Simulation summary

Formula & Symmetry & Case & Functional & Remark & Result & measured \\
\hline
Ge2 Mn1 O6 & P4$_2$/mnm & temperature: 300 & Boltzmann equation in r2SCAN & without scattering by spins & average κ$_L$ at 300 K (BTE, r2SCAN) 35.68 W/(m K); lowest directional κ$_L$ at 300 K (r2SCAN) 31.5 W/(m K); max/min LTC anisotropy at 300 K (DFT-r2SCAN + BTE) 1.39 & - \\
As2 Br1 Ca2 Pr1 & P$\bar{3}$m1 & temperature: 300 & Boltzmann equation in r2SCAN+rVV10 & - & average κ$_L$ at 300 K (BTE, r2SCAN) 2.25 W/(m K); minimum over directions of the lattice thermal conductivity (LTC) at 300 K using r²SCAN with a dispersion correction 1.23 W/(m K); r2SCAN+rVV10 anisotropy ratio (max/min) of the lattice thermal conductivity at 300 K 2.2; mode-averaged phonon linewidth normalized by frequency at 300 K in r2SCAN with van der Waals corrections 1.9 %; proportion of κ$_L$ due to wave-like phonon tunnelling at 300 K (Boltzmann equation, r2SCAN) 4.19 % & - \\
As1 Cs1 K1 & R$\bar{3}$m & temperature: 300 & Boltzmann equation in r2SCAN & - & average κ$_L$ at 300 K (BTE, r2SCAN) 0.47 W/(m K); minimum principal component of κ$_{ph}$(300 K) from the BTE at the r²SCAN level 0.42 W/(m K); max/min LTC anisotropy at 300 K (DFT-r2SCAN + BTE) 1.16; average frequency-normalised phonon linewidth at 300 K (Boltzmann transport, r2SCAN) 6.72 %; proportion of κ$_L$ due to wave-like phonon tunnelling at 300 K (Boltzmann equation, r2SCAN) 27.14 % & - \\
Ge3SiO8 & C2/m & temperature: 300 & Boltzmann equation in r2SCAN & - & average κ$_L$ at 300 K (BTE, r2SCAN) 36.01 W/(m K); lowest directional κ$_L$ at 300 K (r2SCAN) 29.7 W/(m K); max/min LTC anisotropy at 300 K (DFT-r2SCAN + BTE) 1.49; average frequency-normalised phonon linewidth at 300 K (Boltzmann transport, r2SCAN) 0.81 %; proportion of κ$_L$ due to wave-like phonon tunnelling at 300 K (Boltzmann equation, r2SCAN) 1.19 % & - \\
Cs4 In1 Nb1 P4 & I222 & temperature: 300 & Boltzmann equation in r2SCAN & - & average κ$_L$ at 300 K (BTE, r2SCAN) 0.52 W/(m K); minimum principal component of κ$_{ph}$(300 K) from the BTE at the r²SCAN level 0.28 W/(m K); max/min LTC anisotropy at 300 K (DFT-r2SCAN + BTE) 3.43; average frequency-normalised phonon linewidth at 300 K (Boltzmann transport, r2SCAN) 4.31 %; proportion of κ$_L$ due to wave-like phonon tunnelling at 300 K (Boltzmann equation, r2SCAN) 22.39 % & - \\
Al5 Co1 O18 Te3 & Cmm2 & temperature: 300 & Boltzmann equation in r2SCAN & - & average κ$_L$ at 300 K (BTE, r2SCAN) 28.53 W/(m K); lowest directional κ$_L$ at 300 K (r2SCAN) 27.2 W/(m K); max/min LTC anisotropy at 300 K (DFT-r2SCAN + BTE) 1.08; average frequency-normalised phonon linewidth at 300 K (Boltzmann transport, r2SCAN) 0.58 % & - \\
C3 Sc4 & I$\bar{4}$3d & - & Boltzmann equation in r2SCAN & - & average κ$_L$ at 300 K (BTE, r2SCAN) 10.60 W/(m K); minimum principal component of κ$_{ph}$(300 K) from the BTE at the r²SCAN level 10.60 W/(m K); max/min LTC anisotropy at 300 K (DFT-r2SCAN + BTE) 1.00; average frequency-normalised phonon linewidth at 300 K (Boltzmann transport, r2SCAN) 1.04 %; proportion of κ$_L$ due to wave-like phonon tunnelling at 300 K (Boltzmann equation, r2SCAN) 7.31 % & - \\
B6 Ca1 N4 O4 & C2/c & temperature: 300 & Boltzmann equation in r2SCAN & - & average κ$_L$ at 300 K (BTE, r2SCAN) 9.98 W/(m K); lowest directional κ$_L$ at 300 K (r2SCAN) 3.24 W/(m K); ratio of the largest to the smallest principal lattice thermal conductivity at 300 K calculated with r2SCAN 6; mean phonon Γ/ω (r2SCAN, 300 K) 1.4 %; proportion of κ$_L$ due to wave-like phonon tunnelling at 300 K (Boltzmann equation, r2SCAN) 5.19 % & - \\
B2 O6 Sc1 Ti1 & P2$_1$/c & temperature: 300, grain: 20 & Boltzmann equation in r2SCAN & without scattering by spins & average κ$_L$ at 300 K (BTE, r2SCAN) 15.43 W/(m K); minimum principal component of κ$_{ph}$(300 K) from the BTE at the r²SCAN level 14.09 W/(m K); max/min LTC anisotropy at 300 K (DFT-r2SCAN + BTE) 1.15; r²SCAN κ$_l$,avg at T = 300 K and grain size d = 20 nm 6.7 W/(m K) & - \\
Al2 Gd1 O6 Y1 & Pmn2$_1$ & temperature: 300 & Boltzmann equation in r2SCAN & without scattering by spins & average κ$_L$ at 300 K (BTE, r2SCAN) 8.79 W/(m K); lowest directional κ$_L$ at 300 K (r2SCAN) 7.60 W/(m K); max/min LTC anisotropy at 300 K (DFT-r2SCAN + BTE) 1.24 & - \\
Al3 N3 O1 Zn1 & P3m1 & temperature: 300, grain: 20 & Boltzmann equation in r2SCAN & - & average κ$_L$ at 300 K (BTE, r2SCAN) 66.50 W/(m K); average frequency-normalised phonon linewidth at 300 K (Boltzmann transport, r2SCAN) 0.50 %; proportion of κ$_L$ due to wave-like phonon tunnelling at 300 K (Boltzmann equation, r2SCAN) 0.00 %; r2SCAN lattice thermal conductivity at 300 K for a grain size of 20 nm 14.3 W/(m K) & - \\
Sr3LaBi3 & P213 & temperature: 300 & Boltzmann equation in r2SCAN+rVV10 & - & average κ$_L$ at 300 K (BTE, r2SCAN) 1.15 W/(m K); minimum principal component of κ$_{ph}$(300 K) from the BTE at the r²SCAN level 1.15 W/(m K); max/min LTC anisotropy at 300 K (DFT-r2SCAN + BTE) 1.00; average frequency-normalised phonon linewidth at 300 K (Boltzmann transport, r2SCAN) 1.50 %; proportion of κ$_L$ due to wave-like phonon tunnelling at 300 K (Boltzmann equation, r2SCAN) 17.21 % & - \\
Ag1 Au1 O4 Zn2 & C2/m & temperature: 300 & Boltzmann equation in r2SCAN & - & average κ$_L$ at 300 K (BTE, r2SCAN) 15.60 W/(m K); lowest directional κ$_L$ at 300 K (r2SCAN) 8.61 W/(m K); ratio of the largest to the smallest principal lattice thermal conductivity at 300 K calculated with r2SCAN 3.1; mean phonon Γ/ω (r2SCAN, 300 K) 1.2 %; proportion of κ$_L$ due to wave-like phonon tunnelling at 300 K (Boltzmann equation, r2SCAN) 0.99 % & - \\
Cd1 Te8 Tl4 Zn5 & C2 & temperature: 300 & Boltzmann equation in r2SCAN & - & average κ$_L$ at 300 K (BTE, r2SCAN) 0.44 W/(m K); minimum principal component of κ$_{ph}$(300 K) from the BTE at the r²SCAN level 0.41 W/(m K); max/min LTC anisotropy at 300 K (DFT-r2SCAN + BTE) 1.24; mean phonon Γ/ω (r2SCAN, 300 K) 5.3 %; r2SCAN coherence fraction κ$_C$/(κ$_P$ + κ$_C$) at 300 K 33 % & - \\
As1 Pt4 S7 & P2/m & temperature: 300 & Boltzmann equation in r2SCAN & - & average κ$_L$ at 300 K (BTE, r2SCAN) 39.12 W/(m K); lowest directional κ$_L$ at 300 K (r2SCAN) 4.49 W/(m K); ratio of the largest to the smallest principal lattice thermal conductivity at 300 K calculated with r2SCAN 17.4; mean phonon Γ/ω (r2SCAN, 300 K) 0.3 %; proportion of κ$_L$ due to wave-like phonon tunnelling at 300 K (Boltzmann equation, r2SCAN) 0.33 % & - \\
S1 Se5 & C2 & temperature: 300 & Boltzmann equation in r2SCAN+rVV10 & relaxed again to a volume 9% smaller than its try's & average κ$_L$ at 300 K (BTE, r2SCAN) 1.48 W/(m K); minimum principal component of κ$_{ph}$(300 K) from the BTE at the r²SCAN level 0.69 W/(m K); max/min LTC anisotropy at 300 K (DFT-r2SCAN + BTE) 4.24; average frequency-normalised phonon linewidth at 300 K (Boltzmann transport, r2SCAN) 3.08 %; proportion of κ$_L$ due to wave-like phonon tunnelling at 300 K (Boltzmann equation, r2SCAN) 7.04 % & - \\
Au1 Ga1 O2 & R$\bar{3}$m & temperature: 300, grain: 50 & Boltzmann equation in r2SCAN & - & average κ$_L$ at 300 K (BTE, r2SCAN) 22.77 W/(m K); minimum principal component of κ$_{ph}$(300 K) from the BTE at the r²SCAN level 20.15 W/(m K); max/min LTC anisotropy at 300 K (DFT-r2SCAN + BTE) 1.39; average frequency-normalised phonon linewidth at 300 K (Boltzmann transport, r2SCAN) 1.39 %; proportion of κ$_L$ due to wave-like phonon tunnelling at 300 K (Boltzmann equation, r2SCAN) 0.71 %; r²SCAN κ$_l$,avg at T = 300 K and grain size d = 50 nm 10.5 W/(m K) & - \\
α-mercury sulfide & - & temperature: 300 & Boltzmann equation in r2SCAN+rVV10 & - & average κ$_L$ at 300 K (BTE, r2SCAN) 1.14 W/(m K); minimum principal component of κ$_{ph}$(300 K) from the BTE at the r²SCAN level 0.97 W/(m K); max/min LTC anisotropy at 300 K (DFT-r2SCAN + BTE) 1.55; average frequency-normalised phonon linewidth at 300 K (Boltzmann transport, r2SCAN) 3.40 %; proportion of κ$_L$ due to wave-like phonon tunnelling at 300 K (Boltzmann equation, r2SCAN) 9.01 % & - \\
yttrium orthoaluminate perovskite & - & temperature: 300, grain: 20 & Boltzmann equation in r2SCAN & - & average κ$_L$ at 300 K (BTE, r2SCAN) 11.39 W/(m K); minimum principal component of κ$_{ph}$(300 K) from the BTE at the r²SCAN level 9.99 W/(m K); max/min LTC anisotropy at 300 K (DFT-r2SCAN + BTE) 1.24; average frequency-normalised phonon linewidth at 300 K (Boltzmann transport, r2SCAN) 1.54 %; proportion of κ$_L$ due to wave-like phonon tunnelling at 300 K (Boltzmann equation, r2SCAN) 5.33 %; r²SCAN κ$_l$,avg at T = 300 K and grain size d = 20 nm 4.1 W/(m K) & thermal conductivity = 11 W/(m K) (orthorhombic, single crystal, 300 K, undoped) \\
Be1 Ga2 O4 & R$\bar{3}$ & temperature: 300 & Boltzmann equation in r2SCAN & - & average κ$_L$ at 300 K (BTE, r2SCAN) 14.15 W/(m K); minimum principal component of κ$_{ph}$(300 K) from the BTE at the r²SCAN level 11.54 W/(m K); max/min LTC anisotropy at 300 K (DFT-r2SCAN + BTE) 1.68; average frequency-normalised phonon linewidth at 300 K (Boltzmann transport, r2SCAN) 0.73 %; proportion of κ$_L$ due to wave-like phonon tunnelling at 300 K (Boltzmann equation, r2SCAN) 4.00 % & - \\
Mg1 O3 Pt1 & R$\bar{3}$ & temperature: 300 & Boltzmann equation in r2SCAN & - & average κ$_L$ at 300 K (BTE, r2SCAN) 21.15 W/(m K); minimum principal component of κ$_{ph}$(300 K) from the BTE at the r²SCAN level 13.77 W/(m K); max/min LTC anisotropy at 300 K (DFT-r2SCAN + BTE) 1.80; average frequency-normalised phonon linewidth at 300 K (Boltzmann transport, r2SCAN) 0.83 %; proportion of κ$_L$ due to wave-like phonon tunnelling at 300 K (Boltzmann equation, r2SCAN) 0.97 % & - \\
As3 Na1 Si3 & Pbam & temperature: 300 & Boltzmann equation in r2SCAN+rVV10 & - & average κ$_L$ at 300 K (BTE, r2SCAN) 1.97 W/(m K); minimum over directions of the lattice thermal conductivity (LTC) at 300 K using r²SCAN with a dispersion correction 0.42 W/(m K); r2SCAN+rVV10 anisotropy ratio (max/min) of the lattice thermal conductivity at 300 K 11.1; mode-averaged phonon linewidth normalized by frequency at 300 K in r2SCAN with van der Waals corrections 2.5 %; proportion of κ$_L$ due to wave-like phonon tunnelling at 300 K (Boltzmann equation, r2SCAN) 8.59 % & - \\
As1 Pt6 S11 & P2/m & - & Boltzmann equation in r2SCAN & without scattering by electrons & average κ$_L$ at 300 K (BTE, r2SCAN) 30.19 W/(m K) & - \\
Ga1 P1 S1 Zn1 & R3m & temperature: 300, grain: 20 & Boltzmann equation in r2SCAN & - & average κ$_L$ at 300 K (BTE, r2SCAN) 30.63 W/(m K); minimum principal component of κ$_{ph}$(300 K) from the BTE at the r²SCAN level 29.70 W/(m K); max/min LTC anisotropy at 300 K (DFT-r2SCAN + BTE) 1.09; average frequency-normalised phonon linewidth at 300 K (Boltzmann transport, r2SCAN) 1.21 %; proportion of κ$_L$ due to wave-like phonon tunnelling at 300 K (Boltzmann equation, r2SCAN) 0.34 %; r²SCAN κ$_l$,avg at T = 300 K and grain size d = 20 nm 4.43 W/(m K) & - \\